Calculated properties

WMoTeS3 in P3m1 by r2SCAN+rVV10 -> interband ε2 (3 eV) 14, interband ε2 (5 eV) 12